Calculated properties

Calculations on glassy H-N-B-Si (31 at.% N, 22 at.% B and 15 at.% Si, balance H, mass density 2.492 g cm⁻³) with r2SCAN+rVV10 (remark: a learned potential made the glass) yield an electronic dielectric constant of 4.62 and a static dielectric constant of 8.80. Calculations on glassy SiLaOxNy (Si:La = 67:33, O:N = 61:39) with r2SCAN+rVV10 (remark: a learned potential made the glass) yield an electronic dielectric constant of 3.68 and a static dielectric constant of 13.4. With r2SCAN+rVV10, we obtain for amorphous As11Ge11Se78 (remark: a learned potential made the glass) an electronic dielectric constant of 6.96 and a static dielectric constant of 8.64. Calculations on glassy Si-H-C (32 at.% H and 27 at.% C, balance Si, mass density 2.045 g cm⁻³) with r2SCAN+rVV10 (remark: a learned potential made the glass; the alloy has partly unmixed) yield an electronic dielectric constant of 5.80 and a static dielectric constant of 8.20. With r2SCAN+rVV10, we obtain for glassy Ga0.23Sb0.3Te0.47 (remark: a learned potential made the glass) an electronic dielectric constant of 17.6 and a static dielectric constant of 33.7. Calculations on glassy Ge0.44Te0.22Se0.11S0.23 with r2SCAN+rVV10 (remark: a learned potential made the glass) yield an electronic dielectric constant of 11.4 and a static dielectric constant of 19.6. With r2SCAN+rVV10, we obtain for amorphous Zr53Ta35Y12 oxide (remark: a learned potential made the glass) an electronic dielectric constant of 4.43 and a static dielectric constant of 20.2. Calculations on glassy AlHfOxNy (Al:Hf = 57:43, O:N = 95:5) with r2SCAN+rVV10 (remark: a learned potential made the glass) yield an electronic dielectric constant of 3.70 and a static dielectric constant of 13.5.